Formula & Space group & Case & Functional & Result \\
\hline
3C-Ag & - & uniaxial strain ε = +2% along [001] & r²SCAN & D(E) averaged from about 0.2 eV below to about 0.2 eV above E$_F$ 0.263 states/eV per atom; ⟨v$_F$⟩ 14.62 10⁵ m/s \\
LiAg$_7$ & Fm-3m & - & RPBE & D(E) averaged from about 0.2 eV below to about 0.2 eV above E$_F$ 0.303 states/eV per atom \\
Ir2Ni & P-3m1 & - & GGA-PBEsol & D(E) averaged from about 0.2 eV below to about 0.2 eV above E$_F$ 1.303 states/eV per atom; ⟨v$_F$⟩ 3.915 10⁵ m/s \\
LaPt4In & F-43m & +1% biaxial strain in the (001) plane & PW91 & D(E) averaged from about 0.2 eV below to about 0.2 eV above E$_F$ 0.458 states/eV per atom \\
ZrMoC$_2$ & R-3m & uniaxial strain ε = -1.2% along [0001] & LAK & D(E) averaged from about 0.2 eV below to about 0.2 eV above E$_F$ 0.304 states/eV per atom; ⟨v$_F$⟩ 5.289 10⁵ m/s \\
RuNiAl$_4$ & R-3m & (10-10) in-plane biaxial strain of +3% & AM05 & D(E) averaged from about 0.2 eV below to about 0.2 eV above E$_F$ 0.542 states/eV per atom \\
ZrMoSe$_3$Te & P3m1 & (0001) in-plane biaxial strain of -0.8% & rev-vdW-DF2 & D(E) averaged from about 0.2 eV below to about 0.2 eV above E$_F$ 0.564 states/eV per atom; energy relative to the unstrained structure 1.260 meV/atom; avg. in-plane stress (+ = tension) -0.863 GPa \\
AlNi & R-3m & +4.5% biaxial strain in the (0001) plane, other dimensions held & GGA-PBE & D(E) averaged from about 0.2 eV below to about 0.2 eV above E$_F$ 0.420 states/eV per atom; ⟨v$_F$⟩ 6.265 10⁵ m/s; energy relative to the unstrained structure 43.29 meV/atom; avg. in-plane stress (+ = tension) 11.15 GPa \\